Calculated properties

1. TaTiMo10 (C2/m): LDA (remark: doubtful: it includes the strain energy of another functional's geometry) energy of mixing ΔE_mix (reference states: TiMo5 and TaMo5, both in space group Cmmm) -1.618 meV atom⁻¹